Calculated properties

1. Pb2TeSe (P4/mmm): DFT-PBE alloy formation enthalpy from the Fm-3m parent compounds PbTe and PbSe 31.10 meV/atom